First-principles data

formula & space group & case & theory & unit-cell parameter a [angstrom] & c [angstrom] & average distance from the dopant site to its 4 nearest neighbors [angstrom] & lattice volume change on a per-atom basis [%] \\
\hline
Al3PAsSb & P3m1, No. 156 & Si on the Al site (next to 3 As and 1 Sb), 8.33% Si-doped & DFT-r2SCAN & 4.084 & 9.972 & 2.499 & -0.442 \\